Within RPBE//r2SCAN+rVV10, the reaction In(CH3)3(g) → In(CH3)2* + CH3* (dissociative adsorption; In(CH3)2 goes to the N atom and CH3 to the Al atom) at two bonded surface atoms (bare Al and bare N) on clean AlN(11-20) (1.07 nm² cell) (remark: not checked against measurements) is found to have an adsorption energy of the reactant before it reacts (negative values mean binding) of -0.70 eV. Within ωB97M-V//r2SCAN+rVV10, the reaction H(g) + SiH2Cl* → SiH2* + HCl(g) (abstraction by a radical) at a surface C atom at a step's edge on otherwise hydrogen-covered (0001) face of 4H-SiC with bilayer steps (neighbouring C atom carrying H, lateral cell area 2.62 nm²) (remark: not checked against measurements) is found to have an adsorption energy of the reactant before it reacts (negative values mean binding) of -0.15 eV. The reaction Si-H* + HfCl4 → Si-HfCl3* + HCl (ligand exchange on a hydrogen-ended surface) on H-terminated Si(110) with one H per top-layer Si atom (surface supercell of 1.25 nm²) was studied in r2SCAN+rVV10 (remark: not checked against measurements), where its adsorption energy of the reactant before it reacts (negative values mean binding) equals -0.37 eV, its reaction energy with both reactants and products at infinite separation equals 1.62 eV, its reaction energy from separated reactants to adsorbed products, before desorption equals 1.42 eV and its desorption energy E_des (gaseous product) equals 0.20 eV. The reaction SnCl2(g) + H* → SnHCl2* (insertion in a surface bond) at a surface Ge atom next to Si on hydrogen-covered Si(001) with a (2×1) reconstruction (simulation cell of area 2.36 nm²) was studied in RPBE//r2SCAN+rVV10 (remark: not checked against measurements), where its ΔE_ads of the pre-reaction complex (negative when bound) equals 0.27 eV and its energy of reaction from isolated reactants to product equals 0.15 eV. Within HSE06-D3(BJ)//r2SCAN+rVV10, the ligand transfer O* + Hacnac → O-H* + acnac* (acnac = 4-iminopent-2-en-2-olate), which hands acnac to a top Mo atom (originally bonded to 6 O) on bare α-MoO3(010) (1.29 nm² cell) (remark: not checked against measurements; its electronic state is in doubt; the slab may be too thin) is found to have a ΔE_ads before reaction (negative if bound) of -0.42 eV. The reaction GeH3(g) + H* → GeH4(g) (abstraction by a radical) at a surface Ge atom on Ge(111)-H surface (surface supercell of 1.25 nm²) was studied in r2SCAN+rVV10 (remark: not checked against measurements), where its adsorption energy of the reactant before it reacts (negative values mean binding) equals -0.16 eV, its reaction energy with both reactants and products at infinite separation equals -0.58 eV, its reaction energy from separated reactants to adsorbed products, before desorption equals -0.72 eV and its desorption energy E_des (gaseous product) equals 0.13 eV. Within rev-vdW-DF2//r2SCAN+rVV10, the reaction O-H* + Ta(NtBu)(NEt2)3 → O-Ta(NtBu)(NEt2)2* + HNEt2 (first ligand exchange) on hydroxylated m-HfO2(-111), OH_t = 2.3 nm⁻² and OH_br = 2.3 nm⁻² (t = terminal, br = bridging) (surface supercell of 1.31 nm²) (remark: not checked against measurements) is found to have an adsorption energy of the reactant before it reacts (negative values mean binding) of -1.41 eV, a reaction energy with both reactants and products at infinite separation of -0.45 eV, a reaction energy from separated reactants to separated products, best site found of -2.13 eV, a reaction energy from separated reactants to adsorbed products, before desorption of -1.49 eV and a desorption energy E_des (gaseous product) of 1.03 eV. Within r2SCAN+rVV10, the reaction O-MoCl4* + NH3 → O-MoCl3(NH2)* + HCl (co-reactant's ligand exchange; following O-H* + MoCl5 → O-MoCl4* + HCl; the grafted Mo is bonded to one O of the surface) on α-cristobalite SiO2(101) with single silanols (one OH per surface Si) at 4.9 per nm² (surface supercell of 1.63 nm²) (remark: not checked against measurements) is found to have an adsorption energy of the reactant before it reacts (negative values mean binding) of -1.52 eV, a reaction energy with both reactants and products at infinite separation of 0.35 eV, a reaction energy from separated reactants to separated products, best site found of 0.07 eV, a reaction energy from separated reactants to adsorbed products, before desorption of -0.18 eV and a desorption energy E_des (gaseous product) of 0.53 eV. Within HSE06-D3(BJ)//r2SCAN+rVV10, the etch step HBr(g) → Br (on 1 Ga) + H (on 1 As) (HBr splitting its H-Br bond, starting over Ga and As) on unpassivated In0.5Ga0.5As(110) surface (cell area 1.46 nm²) (remark: not checked against measurements; the alloy is an ordered stand-in) is found to have a ΔE_ads before reaction (negative if bound) of -0.47 eV, an E(product) − E(separated reactants) of -1.36 eV and a reaction energy ΔE for the same dissociation step (most stable product found relative to the isolated reactants, possibly bonded differently than in the equation) of -1.57 eV. The etch step CF4(g) → CF3 (on 1 Ir and 1 O) + F (on 1 Ir) (CF4 breaking its C-F bond) on unpassivated IrO2(110) surface (cell area 1.20 nm²) was studied in RPBE//r2SCAN+rVV10 (remark: not checked against measurements), where its ΔE_ads before reaction (negative if bound) equals 0.33 eV. Within r2SCAN+rVV10, the reaction N-AlCl2* + NH3 → N-AlCl(NH2)* + HCl (co-reactant's ligand exchange; following N-H* + AlCl3 → N-AlCl2* + HCl; the grafted Al is bonded to one N and two NH2 of the surface) on β-Si3N4(0001) surface with 6.0 NH2/nm² and 6.0 NH/nm² (surface supercell of 1.50 nm²) (remark: not checked against measurements) is found to have an adsorption energy of the reactant before it reacts (negative values mean binding) of -0.44 eV, a reaction energy with both reactants and products at infinite separation of 1.26 eV, a reaction energy from separated reactants to separated products, best site found of 0.93 eV, a reaction energy from separated reactants to adsorbed products, before desorption of -0.14 eV and a desorption energy E_des (gaseous product) of 1.40 eV. Within RPBE//r2SCAN+rVV10, the reaction AsH3(g) → AsH2* + H* (dissociative adsorption) at two atoms of one trimer (bare As and bare As) on clean GaAs(111)B-2×2 (1.66 nm² cell) (remark: not checked against measurements) is found to have an adsorption energy of the reactant before it reacts (negative values mean binding) of 0.12 eV and an energy of the product relative to the separated reactants of 0.35 eV. Within rev-vdW-DF2//r2SCAN+rVV10, the etch step CCl4(g) → CCl3 (on 2 Co) + Cl (on 3 Co), where the CCl3 is held only through its Cl, with no bond from its C to the surface (CCl4 breaking its C-Cl bond) on clean Co(0001) surface (cell area 0.84 nm²) (remark: not checked against measurements) is found to have a ΔE_ads before reaction (negative if bound) of -0.78 eV.